Computed values

## clean Ru(0001) surface, tricarbonyl(2,3-dimethylbutadiene)ruthenium adsorbed on a full inhibitor layer of aniline (bound by aniline → C6H6N* + ½ H2; 1.9 per nm²), less one molecule per cell,, 1.57 nm² of surface per supercell
transition-state theory on r²SCAN+rVV10 results
remark: not checked against measurements; with estimated vibrations
Arrhenius E_des for intact molecular desorption at 250 °C: 4.32 eV
log10 of the prefactor of molecular desorption in s⁻¹ at 250 °C: 19.8
log10 of the molecular desorption rate constant in s⁻¹ at 150 °C: -31.7
log10 of the molecular desorption rate constant in s⁻¹ at 250 °C: -21.9
log10 of the molecular desorption rate constant in s⁻¹ at 350 °C: -15.2

## one Ir adatom on freestanding perfect 1H-MoS2 monolayer with the in-plane lattice expanded by 2% biaxially
HSE06+rVV10 on r²SCAN+rVV10 geometries results
remark: the same calculation in r2SCAN+rVV10 missed its lab check
binding energy at the global-minimum site with respect to the free atom, positive if bound: 3.15 eV
ETS (through-sheet penetration, free atom = 0): -1.52 eV

## surface reaction CH3CNCH3_ads → CH3CNCH2_ads + H_ads on RhAl(110), Al/Rh termination
harmonic transition-state theory on optB88-vdW//rev-vdW-DF2 results
remark: the same calculation in rev-vdW-DF2 missed its lab check on barriers
log10 of the forward rate coefficient in s⁻¹ at 200 °C: -0.7
log10 of the forward rate coefficient in s⁻¹ at 300 °C: 1.6
log10 of the forward rate coefficient in s⁻¹ at 400 °C: 3.2
log10 of the site-normalized backward rate constant in s⁻¹ at unit coverages, 300 °C: 7.0

## Ga-Zn-O in the amorphous phase (Ga:Zn at. ratio 2:1), O atom (bonded to 1 Ga and 2 Zn; 3.73 Å from the defect) at an O vacancy holding two H (charge +2; as one H on metal and a hydroxyl; the missing O was bonded to 3 Ga; nearest metals Ga at 1.6 Å, Ga at 2.0 Å, Ga at 2.7 Å, Ga at 3.4 Å and Ga at 3.4 Å)
r2SCAN meta-GGA results
remark: not checked against measurements; a learned potential made the glass; includes a lasting rearrangement of the glass; without the cell's charged background, about 0.2 eV higher per unit of positive charge; with the core hole its sign may differ
initial-state oxygen 1s core-electron binding energy minus its mean value in the film without defects: 0.03 eV
initial-state ΔBE(O 1s) vs. the same atom without the defect: 0.22 eV